Simulation summary

Formula & Symmetry & Method & Highest phonon frequency [cm-1] & Highest longitudinal phonon frequency at gamma [cm-1] & Mean phonon frequency [cm-1] & Debye temperature of the mean phonon frequency [K] & Widest phonon gap [cm-1] & Zero point energy [meV/atom] \\
\hline
CH5ClNO3PZn & P21/c & r²SCAN+rVV10 & 3395 & 3395 & 972 & 1864 & 1392 & 180.7 \\